{"compound": "Ti(CH3CH(CH3)O)4(NH2) adsorbed on N/Ti-terminated TiN(100)", "method": "rev-vdW-DF2", "smallest bond length between Ti of the adsorbate and N of the surface [Å]": 2.08, "shortest Ti-Ti bond length at the adsorbate/surface interface [Å]": 3.03, "smallest bond length between O of the adsorbate and Ti of the surface [Å]": 2.06, "smallest bond length between N of the adsorbate and Ti of the surface [Å]": 2.14, "longest C–C bond in the adsorbed species [Å]": 1.53, "max. Ti-O bond length (adsorbate) [Å]": 2.03}